First-principles data

DFT (r2SCAN) predicts that HoRh4B4 (P42/nmc) has a width of hyperbolic range of 0.00 eV.

DFT (r2SCAN) gives Hf5Zr2N2 (C2/m) a width of hyperbolic range of 0.00 eV.

DFT (r2SCAN) gives InPdTm (No. 189) a width of hyperbolic range of 0.00 eV.

DFT (r2SCAN) gives TbPdSb2 (P4/nmm) a width of hyperbolic range of 0.00 eV.

DFT (r2SCAN) gives CuIrCa (No. 74) a width of hyperbolic range of 0.00 eV.

DFT (r2SCAN) gives FeCo2Ga4 (I4/mmm) a width of hyperbolic range of 0.00 eV.

DFT (r2SCAN) predicts that Pd6B (No. 70) has a width of hyperbolic range of 0.00 eV.

DFT (r2SCAN) gives Ni5Eu (No. 191) a width of hyperbolic range of 0.00 eV.

DFT (r2SCAN) predicts that Pd20Sb7 (No. 148) has a width of hyperbolic range of 0.00 eV.

DFT (r2SCAN) gives Al6Pd4La (No. 187) a width of hyperbolic range of 0.00 eV.

DFT (r2SCAN) predicts that AgPt5Si (No. 123) has a width of hyperbolic range of 0.00 eV.

DFT (r2SCAN) predicts that MgAuZn (Cmcm) has a width of hyperbolic range of 0.00 eV.

DFT (r2SCAN) predicts that Zn5Ce (No. 191) has a width of hyperbolic range of 0.00 eV.

DFT (r2SCAN) gives Pd3Pt4Zn (C2/m) a width of hyperbolic range of 0.00 eV.

DFT (r2SCAN) predicts that Mg3Au (P63cm) has a width of hyperbolic range of 0.00 eV.

DFT (r2SCAN) gives Pt5YSi (No. 123) a width of hyperbolic range of 0.00 eV.